hexagonal La₂O₃, Mn dopant on a La site, charge 0, spin 2, about C1 symmetry, nucleus: La with 7 O at 2.35 to 2.73 Å, 3.38 Å from the atom with the most spin, mean of 2 alike
functional: DFT-HSE06
remark: hardly checked against measurements for such a metal; the isotropic part lacks core polarization
¹³⁹La Fermi contact hyperfine coupling: 4.07 MHz
anisotropic ¹³⁹La hyperfine coupling constant b (A∥ = a + 2b): 0.52 MHz